Q: What does RPBE//rev-vdW-DF2 give for NH2 on Ir(100) (remark: the same calculation in rev-vdW-DF2 missed its lab check)?
A: The formation energy referenced to gas-phase NH3 and H2 is -0.54 eV.

Task: estimate the RPBE//rev-vdW-DF2 result for RhCl adsorbed on P-precovered Rh(211) with 3.7 P atoms per nm² (simulation cell of 1.07 nm² in the surface plane) (remark: the same calculation in rev-vdW-DF2 missed its lab check on clean surfaces).
Answer: reaction energy of formation from solid rhodium, gaseous HCl and gaseous H2 -0.31 eV and coverage-induced change in adsorption energy from the clean surface (positive if weaker) 0.46 eV